First-principles data

crystal; space group; method; result
K2Bi(IO3)5; Aem2; r2SCAN meta-GGA; "energy above hull 0.0 meV/atom; cohesive energy 3.03 eV/atom; density 4.92 g/cm³; formation energy with spin-orbit coupling -0.697 eV/atom"
Cs₂TiBr₂F₄; I4/mmm; r2SCAN+rVV10; "electron density of states mass 22 m_e; effective density of conduction states at 300 K 2.7e+21 per cm³; distance to the next conduction band 0.00 eV; hole mass 1.2 m_e; hole density of states mass 5.2 m_e; effective density of valence states at 300 K 3e+20 per cm³"
BaCrSe₂F; P2₁/m; r2SCAN meta-GGA; volume 23.0 Å³ per atom
Ca₃ZnMnO₆; R-3c; r2SCAN+U; distance to the next valence band of its spin 0.00 eV